Computed values

Sn3GeS8, sheet, +1% uniaxial strain along a shortest lattice vector by r2SCAN => elastic strain energy 0.833 meV per atom, uniaxial stress as force per unit width (positive for tension) 0.740 N/m
ZnHfO₃ (No. 161) by PBE => lattice constant a 5.329 Å, c-axis length 14.46 Å, density 8.176 g/cm³, average nearest-neighbor distance 2.018 Å, shortest Hf nearest-neighbour distance 2.063 Å, maximum first-shell bond length around hafnium 2.132 Å
alpha-sodium metaaluminate, at the lattice parameters of CuAlO₂ by PBE => frequency of the lowest Γ-point optical mode (negative values denote imaginary frequencies) -241.0 1/cm, average electronic part of the relative permittivity 3.235
CuPt-ordered InP₀.₅As₀.₅ by MACE-MPA-0 (machine-learned potential) => elastic constant C44 20.63 GPa, ν (Hill average) 0.324, empirical Vickers hardness estimate 3.640 GPa, longitudinal wave speed c_L in a polycrystal 4.321 km/s, polycrystalline shear wave velocity 2.205 km/s, Debye characteristic temperature from elastic data 242.0 K